DFT results

monoclinic diarsenic triselenide, Mo at the As position, 4e Wyckoff site, 3 Se neighbours, mean distance 2.43 Å | HSE06 hybrid DFT (remark: a lower state may be missing; less sure for a partly filled d or f shell; a charge may not be stable) | (2+/+) level relative to the valence band maximum 0.10 eV | (2+/+) level's depth below the conduction band minimum 1.96 eV
bare W(110), surface W atom (bonded to 10 W, and to Cl of the adsorbate; level with the adsorbate-free surface's top heavy atom; one of 5 alike) beside reacted Si2Cl6 (split into ClSi (on W), Cl2Si (on W) and 3 × Cl (on W)), coverage 0.88 per nm² | PBEsol ΔSCF on r2SCAN+rVV10 geometries (remark: its lab check passed, but had no case like this; other products may be lower) | binding energy E$_b$ of the tungsten 4f7/2 level with respect to the Fermi energy after calibration to one experimental line 31.23 eV | ΔE$_B$(W 4f7/2) relative to the substrate line -0.16 eV
TiN(001)/a-HfO$_2$/TiN(001) MIM structure with 5.2 added oxygen atoms per nm², O atom (bonded to 4 Hf at 2.19 to 2.32 Å; 3.4 Å from the defect's centre; 4.9 Å into the amorphous HfO2 from the electrode's outer plane) at N on O's site (2.1 Å into the amorphous HfO2 from the electrode's outer plane) in a stack | r2SCAN ΔSCF (remark: atoms' shifts narrowly missed their lab check; one small model of the interface; the stack has a lower, rebuilt form) | O 1s chemical shift relative to the same atom in the absence of the defect -0.14 eV
wurtzite AlN with Mg on 16.7% of the cation sites and Si on 16.7% of the cation sites, (0001) film at +3% biaxial strain, one quasi-random Al32Mg8Si8N48 cell | r2SCAN+rVV10 | effective coordination number (ECN) of N 3.6 | d$_{mean}$(N), bond length 1.893 Å
Ir_3 cluster on α-cristobalite SiO$_2$(101) (2.4 OSiMe3/nm², 2.4 OH/nm²), most favorable stacked or standing-up configuration | r2SCAN+rVV10 (remark: may include a change of the surface itself; an atom lies within the surface) | minimum Ir–Ir distance within the cluster 2.36 Å | d$_{min}$(H_surf) 2.03 Å | Σq_Bader over the cluster atoms 0.00 e | net Hirshfeld spin moment of the cluster 2.9 Bohr magnetons | E$_{adh}$ (vs. isolated cluster at its as-adsorbed geometry, positive if bound) 2.65 eV
pristine NiAl(110), adsorbed atomic H, at a coverage of 1.08/nm² | r2SCAN on r2SCAN+rVV10 geometries | surface work function in the presence of the adsorbate 4.77 eV
ion-pair production in the gas phase (e + MoClBr$_3$ → MoBr$_3$⁺ + Cl⁻ + e) | r2SCAN-D4//ωB97X-D3(BJ) (remark: not checked against measurements) | E$_{th}$ (thermochemical, 0 K) 8.56 eV
Sn(NMe2)4 adsorbed on bare cubic TaN(100), distorted, molecular adsorbate, areal density 0.65 nm⁻² | rev-vdW-DF2 (remark: the thin slab distorts; the surface is metastable, as it has a lower form; at best metastable, as a reacted form is lower in r2SCAN+rVV10) | d$_{min}$(N_ads-Ta_surf) 2.29 Å